DFT results

DFT-r2SCAN run on Na2AuAs (Cmcm) finished: net magnetization = 0.00 μB/atom
DFT-r2SCAN run on CuAgK2F6 (P2_1/c) finished: net magnetization = 0.00 μB/atom
DFT-PBEsol run on CrMn2NaO6 (C2/c) (remark: the magnetic order is undecided) finished: net magnetization = 0.00 μB/atom
DFT-r2SCAN run on Nb2Gd3N6 (I4/mmm) finished: net magnetization = 0.00 μB/atom
DFT-r2SCAN run on AsO2Cl3 (Cc) finished: net magnetization = 0.00 μB/atom
DFT-HSE06 run on SrCuF4 (I4/mcm) finished: net magnetization = 0.00 μB/atom
DFT-r2SCAN run on ZrBa2GeO6 (R-3m) finished: net magnetization = 0.00 μB/atom
DFT-PBE run on Fe3Ge (Pm-3n) finished: net magnetization = 1.78 μB/atom [expt.: Fe3Ge (Ni3Sn type (D019), P63/mmc): saturation moment per atom 1.65 μB (extrapolated to 0 K)]
DFT-r2SCAN run on Ti3As2Se (P6_3/mmc) finished: net magnetization = 0.00 μB/atom
DFT-r2SCAN run on KNaCrN2 (P-1) finished: net magnetization = 0.00 μB/atom
HSEsol run on Cs2SiAs2 (Ibam) finished: net magnetization = 0.00 μB/atom
r²SCAN+rVV10 run on ZnKP (P6_3/mmc) finished: net magnetization = 0.00 μB/atom